crystal & symmetry & functional & CIELAB lightness L* & redness (a*) & CIE 1976 b* coordinate & chroma (C*$_{ab}$) \\
\hline
tetragonal calcium nickel rhodium silicide (CaNiRhSi$_{2}$) & I-4m2 & r2SCAN & 74 & 4 & 4 & 6 \\